Simulation summary

Within DFT-PBEsol, Al_{Ni} (8-fold site) in Hf2IrNi3Si4 (P-4m2) (substitution level 1/12) is found to have an energy of substitution of 0.80 eV.
Within DFT-PBEsol, Fe5Pt (R-3m) (remark: not the ground state) is found to have a C44 of 28.09 GPa and a maximum site-projected spin moment of 2.882 μ_B.
Within DFT-HSE06, Ta_{Zn} in sphalerite (zinc sulfide) (substitution level 1/27) (remark: doubtful: it includes the strain energy of another functional's geometry) is found to have an energy of substitution of 3.54 eV.
Rh substituting for Hf in rock-salt HfC (Fm-3m) (1 in 16) was studied in DFT-PBEsol, where its unit-cell edge length a equals 4.590 Å, its ⟨dNN⟩ (dopant site, 6-fold coordination) equals 2.296 Å and its volume change per atom equals -1.141 %.